First-principles data

We ran transition-state theory on r²SCAN+rVV10 on the reaction Ge-Se + H2O → Ge-OH + H-Se of one molecule with one Ge-Se bond in GeSe in the amorphous state (at a typical bond of length 2.37 Å, where the Ge under attack has 2 Se and 2 Ge neighbors and the departing Se has 2 Ge, at 107° to the bond) (remark: not checked against measurements; a learned potential made the glass; other bonds change too; the highest of 2 saddles; includes the molecule's move from another atom, where it may react more easily; no tunnelling or back reaction) and found that its pre-exponential factor including the ZPE term at 25 °C (log10 of the value in s⁻¹) is 13.0, its log10(k/s⁻¹) at 400 °C, with the molecule already next to the bond is 5.0, its pre-exponential factor including the ZPE term at 400 °C (log10 of the value in s⁻¹) is 12.3, its log10(k/s⁻¹) at 900 °C, with the molecule already next to the bond is 7.9 and its pre-exponential factor including the ZPE term at 900 °C (log10 of the value in s⁻¹) is 12.1.

We ran transition-state theory on r²SCAN+rVV10 on the reaction Si-H + HBr → Si-Br + H2 of one molecule with one Si-H bond in amorphous hydrogenated silicon with 10 at.% hydrogen content (simulated as H12Si108) (one bond, 1.49 Å, low-TS site, attacked Si: H 1.49 Å, Si 2.37 Å, Si 2.42 Å, Si 2.48 Å, leaving H: 1 Si) (remark: not checked against measurements; a learned potential made the glass; other bonds change too; the highest of 3 saddles; a higher saddle may lie on the way; the gap nearly closes, so one determinant may be unreliable; no tunnelling or back reaction) and found that its pre-exponential factor including the ZPE term at 25 °C (log10 of the value in s⁻¹) is 14.2, its log10(k/s⁻¹) at 400 °C, with the molecule already next to the bond is 11.2, its pre-exponential factor including the ZPE term at 400 °C (log10 of the value in s⁻¹) is 14.4, its log10(k/s⁻¹) at 900 °C, with the molecule already next to the bond is 12.8 and its pre-exponential factor including the ZPE term at 900 °C (log10 of the value in s⁻¹) is 14.6.

We ran transition-state theory on r²SCAN+rVV10 on the reaction Si-O + NH3 → Si-NH2 + H-O of one molecule with one Si-O bond in BSG dielectric containing four boron atoms per 15 silicon atoms (represented by Si30B8O72) (at one 1.63 Å bond picked for a low transition state and for a low product, with the attacked Si bonded to 4 O, and the leaving O to 1 B and 1 Si at an angle of 137° to the bond) (remark: not checked against measurements; the glass is a bond-switching model; no tunnelling or back reaction) and found that its pre-exponential factor including the ZPE term at 25 °C (log10 of the value in s⁻¹) is 13.2, its log10(k/s⁻¹) at 400 °C, with the molecule already next to the bond is 8.4, its log₁₀ k_eff (effective rate per bond in s⁻¹, equilibrium with 1 bar gas, 400 °C) is 2.0, its pre-exponential factor including the ZPE term at 400 °C (log10 of the value in s⁻¹) is 12.7, its log10(k/s⁻¹) at 900 °C, with the molecule already next to the bond is 10.1 and its log₁₀ k_eff (effective rate per bond in s⁻¹, equilibrium with 1 bar gas, 900 °C) is 3.2.

We ran transition-state theory on r²SCAN+rVV10 on the reaction Si-O + HCl → Si-Cl + H-O of one molecule with one Si-O bond in BPSG with an atomic ratio B:P:Si = 3:2:14 (modeled as Si28B6P4O75) (one bond chosen as representative, 1.61 Å long, coordination 4 O at the attacked Si and 2 Si at the leaving O, angle at that O 150°) (remark: not checked against measurements; the glass is a bond-switching model; no tunnelling or back reaction) and found that its pre-exponential factor including the ZPE term at 25 °C (log10 of the value in s⁻¹) is 10.8, its log10(k/s⁻¹) at 400 °C, with the molecule already next to the bond is -3.5, its log₁₀ k_eff (effective rate per bond in s⁻¹, equilibrium with 1 bar gas, 400 °C) is -7.5, its pre-exponential factor including the ZPE term at 400 °C (log10 of the value in s⁻¹) is 11.1, its log10(k/s⁻¹) at 900 °C, with the molecule already next to the bond is 2.8 and its log₁₀ k_eff (effective rate per bond in s⁻¹, equilibrium with 1 bar gas, 900 °C) is -2.2.

When the reaction Si-O + CH3OH → Si-OCH3 + H-O of one molecule with one Si-O bond in P-doped silica glass (PSG, atomic P/Si = 1/8, Si32P4O74 supercell) (one bond chosen as representative, 1.62 Å long, coordination 4 O at the attacked Si and 2 Si at the leaving O, angle at that O 131°) is calculated with transition-state theory on r²SCAN+rVV10 (remark: not checked against measurements; the glass is a bond-switching model; no tunnelling or back reaction), the pre-exponential factor including the ZPE term at 25 °C (log10 of the value in s⁻¹) is 14.3, the log10(k/s⁻¹) at 400 °C, with the molecule already next to the bond is -2.4, the log₁₀ k_eff (effective rate per bond in s⁻¹, equilibrium with 1 bar gas, 400 °C) is -9.6, the pre-exponential factor including the ZPE term at 400 °C (log10 of the value in s⁻¹) is 13.5, the log10(k/s⁻¹) at 900 °C, with the molecule already next to the bond is 4.1 and the log₁₀ k_eff (effective rate per bond in s⁻¹, equilibrium with 1 bar gas, 900 °C) is -3.8.

We ran transition-state theory on r²SCAN+rVV10 on the reaction Si-O + H2S → Si-SH + H-O of one molecule with one Si-O bond in a-SiOC (9 at.% C, H-free, Si42C10O64 supercell) (local geometry of one site picked for low-energy transition and final states: 1.67 Å bond from the attacked Si (4 O ligands) to the leaving O (bound to 2 Si, 133° apart)) (remark: not checked against measurements; the glass is a bond-switching model; no tunnelling or back reaction) and found that its pre-exponential factor including the ZPE term at 25 °C (log10 of the value in s⁻¹) is 12.1, its log10(k/s⁻¹) at 400 °C, with the molecule already next to the bond is 3.9, its log₁₀ k_eff (effective rate per bond in s⁻¹, equilibrium with 1 bar gas, 400 °C) is 0.9, its pre-exponential factor including the ZPE term at 400 °C (log10 of the value in s⁻¹) is 11.5, its log10(k/s⁻¹) at 900 °C, with the molecule already next to the bond is 7.0 and its log₁₀ k_eff (effective rate per bond in s⁻¹, equilibrium with 1 bar gas, 900 °C) is 3.0.

When the reaction Si-O + CH3OH → Si-OCH3 + H-O of one molecule with one Si-O bond in amorphous SiOCN with 11% H (modelled as Si40O40N18C10H14) (at one 1.64 Å bond picked as typical, with the attacked Si bonded to 2 O and 2 C, and the leaving O to 2 Si at an angle of 120° to the bond) is calculated with transition-state theory on r²SCAN+rVV10 (remark: not checked against measurements; the glass is a bond-switching model; other bonds change too; the attacked bond doesn't fully break; no tunnelling or back reaction), the pre-exponential factor including the ZPE term at 900 °C (log10 of the value in s⁻¹) is 10.3.

We ran transition-state theory on r²SCAN+rVV10 on the reaction Ge-O + CH3OH → Ge-OCH3 + H-O of one molecule with one Ge-O bond in GeO2 in the amorphous state (single 1.77 Å bond picked for low TS energy, attacked Ge 4-fold coordinated by O, leaving O 2-fold coordinated by Ge, bond angle at that O 124°) (remark: not checked against measurements; a learned potential made the glass; other bonds change too; includes the molecule's move from another atom, where it may react more easily; no tunnelling or back reaction) and found that its pre-exponential factor including the ZPE term at 25 °C (log10 of the value in s⁻¹) is 14.8, its log10(k/s⁻¹) at 400 °C, with the molecule already next to the bond is 7.8, its pre-exponential factor including the ZPE term at 400 °C (log10 of the value in s⁻¹) is 13.8, its log10(k/s⁻¹) at 900 °C, with the molecule already next to the bond is 10.0 and its pre-exponential factor including the ZPE term at 900 °C (log10 of the value in s⁻¹) is 13.5.

When the reaction Se-Se + HF → Se-F + H-Se of one molecule with one Se-Se bond in As2Se3 in the amorphous state (selected Se–Se bond, r = 2.35 Å, low TS energy, attacked Se bound to 1 Se and 1 As, leaving Se bound to 1 Se and 1 As at 92° to the bond) is calculated with transition-state theory on r²SCAN+rVV10 (remark: not checked against measurements; a learned potential made the glass; other bonds change too; the highest of 2 saddles; the attacked bond doesn't fully break; a higher saddle may lie on the way; no tunnelling or back reaction), the pre-exponential factor including the ZPE term at 900 °C (log10 of the value in s⁻¹) is 12.7.

When the reaction In-O + NH3 → In-NH2 + H-O of one molecule with one In-O bond in In2O3 in the amorphous state (one scissile bond of 2.1 Å picked for a low-energy TS, attacked In centre bearing 5 O, departing O bearing 4 In at 109°, 122° and 123° to the scissile bond) is calculated with transition-state theory on r²SCAN+rVV10 (remark: not checked against measurements; a learned potential made the glass; other bonds change too; includes the molecule's move from another atom, where it may react more easily; leaves out any barrier to the bond's final parting; no tunnelling or back reaction), the pre-exponential factor including the ZPE term at 25 °C (log10 of the value in s⁻¹) is 14.9, the pre-exponential factor including the ZPE term at 400 °C (log10 of the value in s⁻¹) is 13.9 and the pre-exponential factor including the ZPE term at 900 °C (log10 of the value in s⁻¹) is 13.6.

When the reaction Si-CH3 + H2S → Si-SH + CH4 of one molecule with one Si-CH3 bond in organosilica glass (SiCOH) with Si:CH3 = 3:1 (model composition Si30C10O55H30) (attack on Si bonded to 3 O and 1 C, cleaving one typical 1.83 Å bond to C that carries 3 H and 1 Si, at 110°, 111° and 112° to that bond) is calculated with transition-state theory on r²SCAN+rVV10 (remark: not checked against measurements; the glass is a bond-switching model; no tunnelling or back reaction), the pre-exponential factor including the ZPE term at 25 °C (log10 of the value in s⁻¹) is 11.6, the log10(k/s⁻¹) at 400 °C, with the molecule already next to the bond is -9.2, the log₁₀ k_eff (effective rate per bond in s⁻¹, equilibrium with 1 bar gas, 400 °C) is -12.5, the pre-exponential factor including the ZPE term at 400 °C (log10 of the value in s⁻¹) is 11.2, the log10(k/s⁻¹) at 900 °C, with the molecule already next to the bond is -0.7 and the log₁₀ k_eff (effective rate per bond in s⁻¹, equilibrium with 1 bar gas, 900 °C) is -4.9.